First-principles data

* Mo(CO)6(ads) → Mo(CO)5(ads) + CO(ads) on O-covered Mo(110), initial O coverage 4.6 atoms nm⁻², 1.75 nm² cell: harmonic transition-state theory on RPBE//rev-vdW-DF2 (remark: may be too fast, as any rise to the separated fragments isn't counted) base-10 logarithm of the forward reaction rate constant in s⁻¹ at 200 °C 8.2, base-10 logarithm of the forward reaction rate constant in s⁻¹ at 300 °C 9.0, base-10 logarithm of the forward reaction rate constant in s⁻¹ at 400 °C 9.5, log10 of the reactive sticking coefficient at 300 °C, neglecting site blocking by the layer 0.0
* Ru(PF3)5(ads) → Ru(PF3)4(ads) + PF3(ads) on I-covered Ru(0001), initial I coverage 2.5 atoms nm⁻², 1.59 nm² cell: harmonic transition-state theory on rev-vdW-DF2 (remark: this method missed its lab check on clean surfaces' barriers; the layer has a lower arrangement that the search missed; the search may have missed a lower arrangement of the layer; the saddle is mainly another motion than the bond's breaking; may be too fast, as any rise to the separated fragments isn't counted; a reactant or product has no intact minimum; further bonds break past the saddle) base-10 logarithm of the forward reaction rate constant in s⁻¹ at 200 °C 5.5, base-10 logarithm of the forward reaction rate constant in s⁻¹ at 300 °C 6.5, base-10 logarithm of the forward reaction rate constant in s⁻¹ at 400 °C 7.2, log10 of the reactive sticking coefficient at 300 °C, neglecting site blocking by the layer -6.0